Simulation summary

* Sr2NiGe [R3m, #160], Ge-site Zn (Zn_Ge), 1 in 7: MS-PBEl density of states within about 0.4 eV of the Fermi level 0.812 states/eV per atom
* Y2IrNi [Fm-3m, #225], Y-site Zr (Zr_Y), 1 in 16: r2SCAN+rVV10+SOC density of states within about 0.4 eV of the Fermi level 0.554 states/eV per atom
* Ti2RuNi2Al5 [P4/mmm], Cd substituting for Al (13-fold site), 1 in 20: BEEF-vdW density of states within about 0.4 eV of the Fermi level 0.633 states/eV per atom
* BaMg2AgZn [I4mm, #107], Ag-site Au (Au_Ag), 1 in 9: PBEsol density of states within about 0.4 eV of the Fermi level 0.664 states/eV per atom